Calculated properties

Ca3NiMnO6 (R-3c) by r2SCAN+U -> shear elastic modulus 80 GPa, tensile modulus 199 GPa
NaYMnWO6 (Pc) by HSE06 -> cell volume per atom 11.8 A^3/atom
BeAlF5 (P4/n) by HSE06 -> theoretical band gap Eg 10.80 eV
Ca2Al2Ge2Te (P63/mmc) by r2SCAN -> cell volume per atom 24.5 A^3/atom